DFT results

Crystal & System & Functional & Remark & Trap energy E$_{T}$ − E$_{V}$ for the +1/-1 transition, with respect to the InP valence band [eV] \\
\hline
H interstitial adjacent to the In-terminated InP(001)/Al$_{2}$O$_{3}$ interface & 6.1 Å into the InP from interface 2, the lower cation-terminated (001) face of InP against Al2O3, bonded to 1 P at charge +1, bonded to 1 In at charge -1 & r2SCAN & one site in one model; one charge is only metastable; its depth differs with its charge; the same calculation in HSE06 missed its lab check & 1.01 \\